We ran HSE06+D3 on NiHfS2Br2 (R-3m) and found that its theoretical E_g is 2.1 eV.